Simulation summary

Task: estimate the r²SCAN result for Rb₅TcO₄F₂ (Amm2, #38).
Answer: conduction-band density-of-states effective mass 0.71 m₀, conduction band effective density of states Nc at 300 K 1.5e+19 cm^-3, CB1–CB2 separation within the CBM spin channel 0.45 eV, mh 29 m₀, hole DOS effective mass 12 m₀ and effective density of states for holes at T = 300 K 1e+21 cm^-3

Q: What does r²SCAN give for NbW₄Ir₅ (P4/mmm, #123)?
A: The theoretical band gap with SOC is 0.00 eV.

Task: estimate the r²SCAN result for HfZrN₂ (P4/mmm, #123).
Answer: bulk modulus 273 GPa

Q: What does r²SCAN give for MnPt₂Cu (I4/mmm, #139)?
A: The real part of the dielectric constant at a wavelength of 633 nm is -1.2 and the optical dielectric constant (imaginary part, 633 nm) is 21.

Q: What does r2SCAN+rVV10 give for Sr₁₇Ta₁₀S₄₂ (P1, #1)?
A: The shortest Ta–S bond length is 2.23 angstrom and the shortest Sr–S bond length is 2.92 angstrom.

Task: estimate the r²SCAN result for Ru₂AlB₂ (I4/mmm, #139).
Answer: formation energy from the elements -0.41 eV atom⁻¹

Q: What does r2SCAN+rVV10 shifted to the HSE06 gap give for VOF₃ (Pm, #6)?
A: The n∞ is 1.85, the electronic part of the relative permittivity (εel) is 3.43, the index of refraction at 589 nm is 1.89, the long-wavelength birefringence is 0.174, the birefringence value (Δn) at λ = 589 nm is 0.183 and the Abbe number Vd is 28.

Q: What does r2SCAN+U give for KPuTiO6 (P-31c)?
A: The μ0M is 0.081 T.

Q: What does r²SCAN give for HfPd₄Pt₃ (Immm, #71)?
A: The mean Bader basin volume V_Bader of Hf is 11.3 Å3, the mean Bader basin volume V_Bader of Pd is 15.1 Å3 and the mean Bader basin volume V_Bader of Pt is 17.5 Å3.

Task: estimate the r²SCAN result for BaZnTeO5 (C2/c).
Answer: absolute value of eQV_zz/h at the zinc nucleus 6.06 MHz, maximum zinc nuclear quadrupole resonance (NQR) frequency 1.67 MHz, principal component of the electric field gradient at the tellurium site 15.8 ×10²¹ V/m² and electric field gradient asymmetry η at the tellurium nucleus 0.18

Q: What does r²SCAN give for AgAu₅Si (P4/mmm, #123)?
A: The bulk modulus is 136 GPa.

Q: What does r²SCAN give for Y₂MgZn₃ (P3̄m1, #164)?
A: The imaginary part of the dielectric constant due to interband transitions at 0.5 eV is 93, the imaginary part of the dielectric constant due to interband transitions at 0.75 eV is 44, the imaginary part of the dielectric constant due to interband transitions at 1 eV is 33, the imaginary part of the dielectric constant due to interband transitions at 1.25 eV is 22, the imaginary part of the dielectric constant due to interband transitions at 1.5 eV is 18 and the imaginary part of the dielectric constant due to interband transitions at 2 eV is 20.